DFT results

Q: What does HSE06-D3(BJ)//r²SCAN+rVV10 give for the reaction O-H* + Hf(NMe2)4 → O-Hf(NMe2)3* + HNMe2 (Hf(NMe2)4 = tetrakis(dimethylamido)hafnium) at a full inhibitor layer of benzotriazole (bound by benzotriazole + OH* → C6H4N3* + H2O; 2.1 per nm²) on amorphous SiO2 with 4.1 OH per nm² (1.45 nm² cell) (remark: not checked against measurements; one patch of a glass that a learned potential made; the slab has a lower form)?
A: The energy of the transition state with respect to the separated reactants is -0.29 eV, the activation energy Ea referenced to the adsorbed state is 0.66 eV, the reaction energy to the adsorbed products, relative to the separated reactants is -1.99 eV and the reaction energy between isolated reactants and isolated products is -1.44 eV.